DFT results

r2SCAN-D4//ωB97X-D3(BJ) predicts that the gas-phase dissociative ionization e⁻ + BH(NEtMe) → BH⁺ + NEtMe + 2 e⁻ (remark: not checked against measurements) has a thermochemical threshold energy at 0 K of 14.27 eV.
r2SCAN-D4//ωB97X-D3(BJ) predicts that the gas-phase dissociative ionization e⁻ + Rh(MeCp)(CO)2 → Rh(CO)2 + MeCp⁺ + 2 e⁻ (remark: not checked against measurements; a ground state's spin is unsure) has a thermochemical threshold energy at 0 K of 11.52 eV.
PBE0-D3(BJ)//ωB97X-D3(BJ) gives the gas-phase dissociative ionization e⁻ + IrMe(CO) → Ir(CO) + CH3⁺ + 2 e⁻ (remark: not checked against measurements) a thermochemical threshold energy at 0 K of 12.37 eV.
ωB97M-V//ωB97X-D3(BJ) predicts that gas-phase MnI(CO)₂⁺ production via e⁻ + MnI(CO)₃ → MnI(CO)₂⁺ + CO + 2e⁻ (remark: not checked against measurements; far from the other functionals; a ground state's spin is unsure) has a thermochemical threshold energy at 0 K of 7.43 eV.
ωB97M-V//ωB97X-D3(BJ) gives the gas-phase electron-impact dissociative ionization TeS + e⁻ → S⁺ + Te + 2e⁻ (remark: not checked against measurements) a thermochemical threshold energy at 0 K of 13.55 eV.
PBE0-D3(BJ)//ωB97X-D3(BJ) gives the electron-induced heterolytic cleavage MoF₂ → MoF⁺ + F⁻ in the gas phase (remark: not checked against measurements) a thermochemical threshold energy at 0 K of 9.94 eV.
r2SCAN-D4//ωB97X-D3(BJ) predicts that the gas-phase dissociative electron attachment e⁻ + SiEt(NMe2) → Si(NMe2) + C2H5⁻ (remark: not checked against measurements) has a thermochemical threshold energy at 0 K of 3.02 eV.
ωB97M-V//ωB97X-D3(BJ) gives the gas-phase dissociative ionization e⁻ + SiH3(NEtMe) → SiH3⁺ + NEtMe + 2 e⁻ (remark: not checked against measurements) a thermochemical threshold energy at 0 K of 11.78 eV.
B2GP-PLYP-D3(BJ)//ωB97X-D3(BJ) predicts that the gas-phase ion-pair formation e⁻ + V(vinyl)Cl3 → V(vinyl)Cl2⁺ + Cl⁻ + e⁻ (remark: not checked against measurements; a ground state's spin is unsure) has a thermochemical threshold energy at 0 K of 7.94 eV.
ωB97M-V//ωB97X-D3(BJ) predicts that the gas-phase dissociative ionization e⁻ + Sc(SiMe3)Cl2 → ScCl2⁺ + SiMe3 + 2 e⁻ (remark: not checked against measurements) has a thermochemical threshold energy at 0 K of 9.44 eV.
B2GP-PLYP-D3(BJ)//ωB97X-D3(BJ) gives the gas-phase dissociative ionization e⁻ + SiMe2(NMe2) → SiMe2⁺ + NMe2 + 2 e⁻ (remark: not checked against measurements) a thermochemical threshold energy at 0 K of 10.60 eV.
r2SCAN-D4//ωB97X-D3(BJ) gives the reaction NbCl₄(NCO)(g) + e⁻ → NbCl₃(NCO)⁺(g) + Cl(g) + 2e⁻ (remark: not checked against measurements) a thermochemical threshold energy at 0 K of 10.61 eV.
ωB97M-V//ωB97X-D3(BJ) gives the OH⁺ + HfO(OH) + 2e⁻ fragmentation channel of gas-phase HfO(OH)₂ under electron impact (remark: not checked against measurements) a thermochemical threshold energy at 0 K of 18.20 eV.
B2GP-PLYP-D3(BJ)//ωB97X-D3(BJ) gives the gas-phase DEA reaction SF₃Cl + e⁻ → SF₃⁻ + Cl (remark: not checked against measurements) a thermochemical threshold energy at 0 K of -0.69 eV.
CCSD(T)//ωB97X-D3(BJ) gives dissociative electron attachment to gas-phase Al(NH₂)₃ forming NH₂⁻ and Al(NH₂)₂ (remark: not checked against measurements) a thermochemical threshold energy at 0 K of 3.88 eV.
r2SCAN-D4//ωB97X-D3(BJ) gives the gas-phase dissociative ionization e⁻ + TiCpF → TiCp + F⁺ + 2 e⁻ (remark: not checked against measurements; a ground state's spin is unsure) a thermochemical threshold energy at 0 K of 24.31 eV.
B2GP-PLYP-D3(BJ)//ωB97X-D3(BJ) predicts that the electron-induced heterolytic cleavage TiOCl₂ → TiOCl⁺ + Cl⁻ in the gas phase (remark: not checked against measurements) has a thermochemical threshold energy at 0 K of 9.00 eV.
CCSD(T)//ωB97X-D3(BJ) predicts that the gas-phase dissociative electron attachment e⁻ + AsH(iPr) → As(iPr) + H⁻ (remark: not checked against measurements) has a thermochemical threshold energy at 0 K of 2.17 eV.
CCSD(T)//ωB97X-D3(BJ) predicts that the gas-phase dissociative ionization e⁻ + BH3(SMe2) → BH3⁺ + Me2S + 2 e⁻ (remark: not checked against measurements) has a thermochemical threshold energy at 0 K of 13.02 eV.
ωB97M-V//ωB97X-D3(BJ) predicts that GeCl₂⁻ formation through loss of neutral NH₂ in DEA to gaseous GeCl₂(NH₂) (remark: not checked against measurements) has a thermochemical threshold energy at 0 K of 0.15 eV.
CCSD(T)//ωB97X-D3(BJ) predicts that the gas-phase dissociative electron attachment e⁻ + CH2 → CH⁻ + H (remark: not checked against measurements) has a thermochemical threshold energy at 0 K of 3.09 eV.
r2SCAN-D4//ωB97X-D3(BJ) gives the gas-phase dissociative electron attachment e⁻ + ZrCp(NMe2) → Zr(NMe2) + Cp⁻ (remark: not checked against measurements; a ground state's spin is unsure) a thermochemical threshold energy at 0 K of 2.79 eV.
CCSD(T)//ωB97X-D3(BJ) predicts that the electron-induced heterolytic cleavage MgH(OH) → Mg(OH)⁺ + H⁻ in the gas phase (remark: not checked against measurements) has a thermochemical threshold energy at 0 K of 9.63 eV.
PBE0-D3(BJ)//ωB97X-D3(BJ) predicts that the process (CF₃)₂CO(g) + e⁻ → CF₃C(O)CF₂(g) + F⁺(g) + 2e⁻ (parent molecule: hexafluoroacetone) has a thermochemical threshold energy at 0 K of 21.92 eV.